First-principles data

reaction C2H4* → 2 CH2* on Si-terminated ZrSi2(021) (axes c < a < b); harmonic transition-state theory on rev-vdW-DF2 (remark: this method missed its lab check on barriers); log10 k_fwd (s⁻¹) at 200 °C 6.1; log10 k_fwd (s⁻¹) at 300 °C 7.3; log10 k_fwd (s⁻¹) at 400 °C 8.2; log10 kb (s⁻¹ per site, unit coverages) at 300 °C 5.2; base-10 logarithm of the reactive sticking coefficient at 300 °C 0.0
TiI4 adsorbed on α-cristobalite SiO2(101) with 4.9 × 10¹⁴ single silanols per cm², intact molecule, surface coverage 0.61 nm^-2; r2SCAN+rVV10; surface deformation energy 0.16 eV; ΔE_def of the adsorbate 0.46 eV; adsorbate-surface interaction energy E_int at the adsorbed geometry -1.35 eV; adsorption energy contribution from nonlocal vdW correlation -0.44 eV; change in vibrational zero-point energy (ZPE) due to adsorption 0.01 eV; highest harmonic wavenumber of the adsorbate 309 cm-1
Y-doped wurtzite Al0.75Sc0.25N with Y on 12.5% of cation sites, zero stress, one Al30Sc12Y6N48 special quasirandom structure (SQS); r2SCAN+rVV10; CN_eff(Al) 3.9; average bond length of Al 1.912 angstrom; CN_eff(Y) 4.2; average bond length of Y 2.220 angstrom; CN_eff(Sc) 4.0; average bond length of Sc 2.092 angstrom
c-BAs, Ni_i center; r²SCAN; Bader charge of the Ni atom in charge state 0 0.15 e